At the r2SCAN-D4//ωB97X-D3(BJ) level, gaseous Re(SiClF2)Cl4 (remark: the singlet is spin-contaminated, so the true gap may be twice this; strong spin-orbit coupling is left out) shows an energy of the singlet relative to the triplet of 28.6 kJ/mol. According to r2SCAN-D4//ωB97X-D3(BJ), gaseous Re(CH3CH(CH3)O)Cl4 (remark: the singlet is spin-contaminated, so the true gap may be twice this; strong spin-orbit coupling is left out) has an energy of the singlet relative to the triplet of 32.7 kJ/mol.